DFT results

## trigonal Co2AlSi2(11-20)/cubic MgO(100) interface, coincidence cell 2
r2SCAN+rVV10 results
shortest nearest-neighbor distance across the interface: 1.84 Å
interface dipole Δ: 1.49 eV